Within PBEsol, WRuO<sub>5</sub> in Amm2 (+1.12% shear, axes [010] and [001]) is found to have a calculated E<sub>gap</sub> of 0.00 eV.

Mo<sub>2</sub>NbVO<sub>10</sub> in P4mm was studied in PBE, where its magnetic moment equals 0.01 μB/atom.